{"compound": "low-density amorphous structure of InGaZnO₄ at 4.75 grams per cubic centimetre", "system": "H atom (neighbours In at 1.83 Å (which has 5 O), In at 2.11 Å (5 O); nearest O at 2.63 and 2.73 Å) at an O vacancy holding one H (charge -1; as H on metal; the missing O was bonded to 3 In; nearest metals In at 2.0 Å, In at 2.2 Å, In at 2.3 Å, Ga at 3.2 Å and Zn at 3.6 Å)", "method": "DFT (r2SCAN)", "remark": "such values missed their lab check, which had only other elements; a learned potential made the glass; it may ionize in a larger cell; metals trap two of the electrons, and in HSE06 such forms are almost never as stable as charge +1", "quadrupole coupling C_Q of ²H [MHz]": 0.046, "field-gradient asymmetry η": 0.15}
{"compound": "amorphous In-Zn oxide (In:Zn = 1:5)", "system": "H atom (of a hydroxyl; nearest O at 1.017 and 1.58 Å; its O has Zn at 2.04 Å (which has 5 O), In at 2.14 Å (5 O), Zn at 2.14 Å (4 O)) at interstitial H (charge -1; as a hydroxyl; nearest metals Zn at 2.3 Å, Zn at 2.3 Å, In at 2.5 Å, Zn at 2.6 Å and Zn at 2.6 Å)", "method": "DFT (r2SCAN)", "remark": "such values missed their lab check, which had only other elements; a learned potential made the glass; it may ionize in a larger cell; metals trap two of the electrons, and in HSE06 such forms are almost never as stable as charge +1; includes a lasting rearrangement of the glass", "quadrupole coupling C_Q of ²H [MHz]": 0.154, "field-gradient asymmetry η": 0.09}
{"compound": "amorphous In-Ga-Zn oxide (In:Ga:Zn = 3:2:1)", "system": "H atom (of a hydroxyl; nearest O at 0.970 and 1.96 Å; its O has Zn at 2.06 Å (which has 5 O), Ga at 2.11 Å (5 O), In at 2.49 Å (6 O)) at interstitial H (charge -1; as a hydroxyl; nearest metals Zn at 2.5 Å, Ga at 2.5 Å, In at 2.7 Å, In at 2.8 Å and Ga at 3.0 Å)", "method": "DFT (r2SCAN)", "remark": "such values missed their lab check, which had only other elements; a learned potential made the glass; metals trap two of the electrons, and in HSE06 such forms are almost never as stable as charge +1", "quadrupole coupling C_Q of ²H [MHz]": 0.275, "field-gradient asymmetry η": 0.06}
{"compound": "a-In-Ga-O (cation ratio In:Ga = 1:2)", "system": "H atom (of a hydroxyl; nearest O at 0.972 and 2.10 Å; its O has Ga at 1.95 Å (which has 5 O), In at 2.29 Å (5 O)) at interstitial H (charge -1; as a hydroxyl; nearest metals Ga at 2.4 Å, In at 2.5 Å, In at 2.8 Å, Ga at 2.9 Å and Ga at 3.0 Å)", "method": "LAK on r²SCAN geometries", "remark": "such values missed their lab check, which had only other elements; a learned potential made the glass; it may ionize in a larger cell; metals trap two of the electrons, and in HSE06 such forms are almost never as stable as charge +1", "quadrupole coupling C_Q of ²H [MHz]": 0.276, "field-gradient asymmetry η": 0.04}
{"compound": "amorphous In-Ga-Zn oxide (In:Ga:Zn = 10:1:1)", "system": "H atom (of a hydroxyl; nearest O at 0.974 and 2.40 Å; its O has In at 2.24 Å (which has 5 O), In at 2.29 Å (6 O), In at 2.34 Å (6 O)) at interstitial H (charge +1; as a hydroxyl; nearest metals In at 2.6 Å, In at 2.7 Å, In at 2.8 Å, Ga at 3.0 Å and In at 3.2 Å)", "method": "HSE06 on r²SCAN geometries", "remark": "such values missed their lab check, which had only other elements; a learned potential made the glass", "quadrupole coupling C_Q of ²H [MHz]": 0.280, "field-gradient asymmetry η": 0.04}
{"compound": "amorphous In-Ga-Zn-O (In:Ga:Zn = 1:1:2)", "system": "H atom (of a hydroxyl; nearest O at 0.996 and 1.71 Å; its O has Zn at 2.10 Å (which has 4 O), In at 2.18 Å (6 O), In at 2.35 Å (5 O)) at interstitial H (charge +1; as a hydroxyl; nearest metals Zn at 2.2 Å, Zn at 2.5 Å, In at 2.6 Å, In at 2.8 Å and In at 2.8 Å)", "method": "HSE06 on r²SCAN geometries", "remark": "such values missed their lab check, which had only other elements; a learned potential made the glass", "quadrupole coupling C_Q of ²H [MHz]": 0.200, "field-gradient asymmetry η": 0.07}
{"compound": "amorphous In-Ga-Zn oxide (In:Ga:Zn = 4:2:3)", "system": "H atom (of a hydroxyl; nearest O at 1.005 and 1.69 Å; its O has Zn at 1.97 Å (which has 4 O), In at 2.15 Å (5 O), Zn at 2.24 Å (4 O)) at interstitial H (charge +1; as a hydroxyl; nearest metals Zn at 2.4 Å, In at 2.5 Å, Zn at 2.6 Å, In at 2.7 Å and Ga at 3.0 Å)", "method": "HSE06 on r²SCAN geometries", "remark": "such values missed their lab check, which had only other elements; a learned potential made the glass", "quadrupole coupling C_Q of ²H [MHz]": 0.184, "field-gradient asymmetry η": 0.08}
{"compound": "amorphous Ga₂O₃", "system": "H atom (of a hydroxyl; nearest O at 1.014 and 1.56 Å; its O has Ga at 1.90 Å (which has 4 O), Ga at 1.91 Å (5 O)) at an O vacancy holding two H (charge +2; as one H on metal and a hydroxyl; the missing O was bonded to 4 Ga; nearest metals Ga at 1.8 Å, Ga at 2.1 Å, Ga at 2.2 Å, Ga at 2.4 Å and Ga at 3.3 Å)", "method": "LAK on r²SCAN geometries", "remark": "such values missed their lab check, which had only other elements; a learned potential made the glass", "quadrupole coupling C_Q of ²H [MHz]": 0.153, "field-gradient asymmetry η": 0.14}